Formula	System	Theory	Near-Fermi-level density of states (DOS, window half-width ≈ 0.2 eV) [states/eV per atom]	Average in-plane Young's modulus Y2D [N/m]
NbS2	sheet	DFT-PBE	0.888	88.37